DFT results

At the r2SCAN meta-GGA level, Ni₃CuInBi in P6̄m2 shows a heat of formation of 0.20 eV per atom. According to B3LYP, stannite Cu₂ZnSiTe₄ in I4̄2m has a calculated energy band gap of 1.24 eV. Measurements on it find a band gap of 1.47 eV (stannite, 300 K, direct).